Calculated properties

Formula & Symmetry & Case & Method & Remark & Substitution energy E_sub [eV] \\
\hline
MgRh2Pt & P4/mmm & Pb substituting for Mg, 1 in 8 & DFT (r2SCAN) & - & 1.7 \\
ordered Ba0.5Sr0.5Al2 & F-43m & calcium-for-strontium substitution (CaSr), 1 in 4 & r2SCAN+SOC & - & 0.0 \\
SrLa2Bi9 & P4/mmm & Ge substituting for Bi (site 2 of 4), 1 in 18 & DFT (r2SCAN) & - & 0.6 \\
epsilon-Fe5Al8 & - & gold-for-aluminum substitution (AuAl) (12-fold site), 1 in 16 & WC & doubtful: it includes the strain energy of another functional's geometry & 0.4 \\
1T-SiTe2 & P-3m1 & arsenic-for-tellurium substitution (AsTe), 1 in 36 & optB88-vdW & doubtful: it includes the strain energy of another functional's geometry & 0.5 \\
TlCuHfS3 & Cmcm & tantalum-for-hafnium substitution (TaHf), 1 in 6 & AM05 & doubtful: it includes the strain energy of another functional's geometry & 2.4 \\
A15 Ta3Au & Pm-3n & indium-for-gold substitution (InAu), 1 in 8 & DFT-PBEsol & - & 0.7 \\
Ti2Ta & P2_1/m & hafnium-for-titanium substitution (HfTi) (site 1 of 8), 1 in 32 & SG4 & doubtful: it includes the strain energy of another functional's geometry & 0.1 \\